compound, symmetry, system, theory, remark, result
Mg3PtAu2, P4/mmm, -, r2SCAN-L, -, average DOS within approximately ±0.2 eV of the Fermi level 0.319 states/eV per atom
SrRhAs, P63/mmc, -, r²SCAN, -, V/N 23.1 Å³ per atom
KRhSeS, C2/m, -, HSE06, -, D_calc 4.895 g cm⁻³; mean NN distance 2.623 Å; unit-cell edge length a 15.64 Å; unit-cell parameter b 3.728 Å; c-axis length 6.449 Å; β (conventional cell) 114.0 deg
In3NP2, Cm, "Vac_N^{×} (site 1 of 2), 36 atoms per supercell", HSE06, -, computed largest Eg near the Fermi energy 0.379 eV; computed E_LUMO − E_HOMO 0.000 eV
ordered GeMgSeS0.5Te0.5, Cm, -, GGA-PBEsol, doubtful, average electron effective mass 0.22 m₀
ScBiFe2O6, Amm2, "Vac_O^{×} (next to 1 Fe), 30-atom host supercell, chemical potentials taken from the elemental phases", HSE06, not the ground state, E_form 3.28 eV
(11-20) ordered Mg0.4Zn0.6S0.6Te0.4 surface, R3m, 8.2 Å thin film, GGA-PBEsol, -, ionization potential (IP) 5.61 eV
Mg3VO4, P2/c, "neutral vanadium-on-Mg antisite (site 2 of 3), 32 atoms per supercell", GGA-PBEsol, -, net spin magnetisation per cell 3 Bohr magnetons; largest on-site spin moment 2.099 Bohr magnetons
TiNiSi4, C2/m, "Vac_Ti^{×}, 36 atoms per supercell", BEEF-vdW, -, average DOS within approximately ±0.4 eV of the Fermi level 0.367 states/eV per atom
NiZrGeAs, P4/nmm, "Co_Ni, 1 out of 8", GGA-PBEsol, -, average DOS within approximately ±0.4 eV of the Fermi level 0.566 states/eV per atom; spin polarization near EF -9.61 %; net spin magnetisation per cell 2.736 Bohr magnetons; largest on-site spin moment 1.063 Bohr magnetons
Ba2Ag2AsSb, P-6m2, "(11-20) surface, 4.7 Å film", HISS, -, computed Eg (direct) 1.568 eV
KAuGa2Te4, I-4, -, WC, doubtful: it includes the strain energy of another functional's geometry, ΔEf -0.30 eV/atom
Ta3WCu4Al4, Cm, "Cu_Al^{×} (next to 2 Al, 4 Cu and 6 Ta), 36-atom host supercell, chemical potentials taken from the elemental phases", r2SCAN+SOC, doubtful: it includes the strain energy of another functional's geometry, E_form 1.10 eV
ordered Ba0.5Sr0.5Co2O3, C2/m, -, HSE06, "doubtful: the cells may differ in a second way, such as a distortion that only some of them made, so their differences needn't come from the stated change", computed energy band gap 2.39 eV
(10-10) Zr3PtCu2Al3 surface, P-62m, 5.7 Å thin film, HSE12s, doubtful: it includes the strain energy of another functional's geometry, γ_surf 2.24 J m-2
ZnCoTe2O6, P21/c, -, GGA-PBEsol, -, ΔEf -1.03 eV/atom
zeta-Nb2O5, -, "Zr_Nb, 1 out of 8", HSE06, -, unit-cell edge length a 12.86 Å; unit-cell parameter b 4.932 Å; c-axis length 5.623 Å; average bond length at the dopant site (6 nearest neighbors) 2.096 Å; change in average atomic volume 2.754 %
YFeGe, I4/mmm, "(100) surface, 4.0 Å film", HSE06, -, average DOS within approximately ±0.2 eV of the Fermi level 0.365 states/eV per atom; spin polarization near EF 61.31 %; largest on-site spin moment 2.880 Bohr magnetons
Ni5SbGe2S8, P-42m, middle pair, LDA, -, average DOS within approximately ±0.4 eV of the Fermi level 0.719 states/eV per atom
Ti4NiPt, P4/mmm, -, HSE12s, -, V/N 15.1 Å³ per atom
Ta2CN, P-6m2, "Si_C, 1 out of 8", HSE06, -, average DOS within approximately ±0.4 eV of the Fermi level 0.431 states/eV per atom
V15Al, Pm-3m, "B_i^{×}, 32 atoms per supercell", GGA-PBEsol, -, average DOS within approximately ±0.4 eV of the Fermi level 1.237 states/eV per atom
Fe2Ni5, C2/c, -, GGA-PBEsol, -, V/N 10.6 Å³ per atom
(111) RuRh3 surface, Pm-3m, 8.7 Å thin film, HSE06, doubtful, average DOS within approximately ±0.2 eV of the Fermi level 0.994 states/eV per atom
MgAl23N16As8, P3m1, -, r2SCAN+D3(BJ)-ATM, -, average DOS within approximately ±0.4 eV of the Fermi level 0.069 states/eV per atom
Zr3S2Se4, -, "Bi_Se (site 1 of 2) in a sheet, 1 out of 12", vdW-DF-cx, -, substitutional energy 2.67 eV
PtGeS2Se, C2/m, "Vac_S^{×} (2-fold site), 30 atoms per supercell", r2SCAN+rVV10, -, mean outward relaxation of the nearest neighbours around the defect -0.175 Å; maximum change in position of a host atom 0.227 Å
In2NP, P3m1, -, HSE06, doubtful, computed E_LUMO − E_HOMO 0.065 eV
ZrNb2N3, R32, "C substituting for N, 16.7% C", rev-vdW-DF2, -, average DOS within approximately ±0.4 eV of the Fermi level 0.372 states/eV per atom
ScHf2Cu9, C2/m, "Ag_Cu (site 3 of 3), 1 out of 27", GGA-PBEsol, -, substitutional energy 0.58 eV
Mg6InGa5, C2/m, "Vac_Mg^{×} (next to 6 Ga, 2 In and 4 Mg), 24 atoms per supercell", TM, -, average DOS within approximately ±0.4 eV of the Fermi level 0.386 states/eV per atom
(100) PtPd3Ni4 surface, I4/mmm, 9.4 Å thin film, WC, -, total magnetic moment per atom 0.56 μB per atom